DFT results

RPBE//r2SCAN+rVV10 predicts that the etch step (*O)3SiCl + HF(g) + H2O(g) → (*O)3SiF + HCl(g) + H2O(g) (HF replacing Cl, with H2O as the proton's relay) on (101) surface of α-cristobalite SiO2 with a single-silanol density of 4.9 nm⁻² (1.63 nm² cell) (remark: not checked against measurements) has a co-adsorption energy of the two reactant molecules (negative if bound) of -0.74 eV, a ΔE_rxn with reactants and products at infinite separation of -0.50 eV and a reaction energy from separated reactants to separated products at the most favorable site found of -0.57 eV.